Calculated properties

manganese monoxide (Pca21, No. 29) | r2SCAN+U | bulk modulus: 112 GPa [measured: MnO (manganosite, Fm-3m): bulk modulus = 162 GPa (powder, isothermal, static compression)]